| Formula | Space group | Case | Theory | Result |
|---|---|---|---|---|
| ZrScN2 | P4/mmm, no. 123 | - | r²SCAN | surface energy of the lowest termination of the easiest face at the N-rich limit 1.55 J/m² |
| Zr8ZnN4 | I4/m, no. 87 | - | r²SCAN | surface energy of the lowest termination of the easiest face at the N-rich limit 1.68 J/m²; work function of the lowest termination of the easiest face at the N-rich limit 3.59 eV |
| MoZr2N2 | P4/nmm, no. 129 | rich: N | r²SCAN | surface energy of the lowest termination of the easiest face at the N-rich limit 1.39 J/m²; work function of the lowest termination of the easiest face at the N-rich limit 1.54 eV |
| Sc5HfN5 | C2/m | - | r²SCAN | surface energy of the lowest termination of the easiest face at the N-rich limit 1.37 J/m²; work function of the lowest termination of the easiest face at the N-rich limit 2.37 eV |
| Hf3AlN2 | P63/mmc, no. 194 | - | r²SCAN | surface energy of the lowest termination of the easiest face at the N-rich limit 1.81 J/m²; work function of the lowest termination of the easiest face at the N-rich limit 3.41 eV |
| Zr4ScN5 | I4/m, no. 87 | - | r²SCAN | surface energy of the lowest termination of the easiest face at the N-rich limit 1.46 J/m² |
| Sc2NbN | Immm | - | r²SCAN | surface energy of the lowest termination of the easiest face at the N-rich limit 1.36 J/m²; work function of the lowest termination of the easiest face at the N-rich limit 2.97 eV |
| ZrHfN2 | R-3m, no. 166 | - | r²SCAN | surface energy of the lowest termination of the easiest face at the N-rich limit 1.48 J/m²; work function of the lowest termination of the easiest face at the N-rich limit 2.33 eV |
| ZrSc3N4 | Cmmm, no. 65 | - | r²SCAN | surface energy of the lowest termination of the easiest face at the N-rich limit 1.43 J/m² |
| HfTa2N4 | Cmcm | - | r²SCAN | surface energy of the lowest termination of the easiest face at the N-rich limit 1.54 J/m²; work function of the lowest termination of the easiest face at the N-rich limit 3.70 eV |
| Ti8N5 | P-4m2, no. 115 | - | r²SCAN | surface energy of the lowest termination of the easiest face at the N-rich limit 1.65 J/m² |